{"compound": "C40 chromium disilicide(0001)", "system": "10.6 Å film", "method": "PBE", "remark": "doubtful", "mean NN distance [Å]": 2.411, "separation of the film's two opposite outermost atomic planes [Å]": 8.601, "closest atom–atom distance [Å]": 2.343}
{"compound": "Tl₆Sb₅Bi", "space_group": "P4̄m2", "system": "point defect Pb_Tl (site 2 of 3), 1 in 12", "method": "PBE", "ΔE_sub [eV]": 0.07}
{"compound": "rhenium carbide (Re₂C)", "space_group": "P6₃/mmc", "system": "neutral point defect V_C, 24-atom cell, C-rich", "method": "r2SCAN", "formation energy [eV]": 1.78}
{"compound": "lead cadmium telluride (PbCdTe₂)", "space_group": "R3̄m", "method": "MACE-MPA-0 (machine-learned potential)", "remark": "without LO-TO splitting", "top zone-centre optical mode [cm-1]": 104}
{"compound": "palladium nickel silicide (PdNiSi₂)", "space_group": "Pmc2₁", "system": "(010) surface, 11.9 Å film", "method": "AM05", "remark": "doubtful: it includes the strain energy of another functional's geometry", "γ_surf [J m⁻²]": 2.05}
{"compound": "baddeleyite-type TiO2", "space_group": "P21/c", "system": "(100) surface, 4.7 Å film", "method": "rev-vdW-DF2", "calculated energy band gap [eV]": 2.37, "experiment": "bulk TiO2 (anatase, I41/amd): band gap 3.21 eV"}
{"compound": "HfPtSe₃Te", "system": "point defect P_Te (next to 1 Hf and 2 Pt) in a sheet, 25% P", "method": "revPBE", "remark": "doubtful", "vacuum work function [eV]": 4.96}
{"compound": "Mo5B2Si", "space_group": "Fmmm", "system": "Ga substituting for Si, 1 in 4", "method": "PET-OMat-S (machine-learned potential)", "ΔE_sub [eV]": 1.05}